Simulation summary

According to GGA-PBEsol, Pd2Ni4ZnCd5 in I4/mmm (at 4.5 GPa) has a frequency of the lowest Γ-point optical mode (negative values denote imaginary frequencies) of 80.87 cm-1. At the r²SCAN level, the lanthanum gold palladium germanide LaAuPdGe$_{2}$ in I$\bar{4}$m2, No. 119 shows a bulk resistivity × MFP, c direction of 9.793 10⁻¹⁶ Ω m².